Calculated properties

We ran r²SCAN on Na2NpTi2S6 (C2/m) and found that its formation energy is -1.7 eV per atom.
When orthorhombic Al9Ga4Sc11 (Cmmm) is calculated with r²SCAN, the formation energy is -0.5 eV per atom.
We ran r2SCAN+rVV10 on C8H6Br4 (P-1) and found that its formation energy is 0.0 eV per atom.
When Ag3Au4In2 (C2/m) is calculated with r²SCAN, the formation energy is -0.1 eV per atom.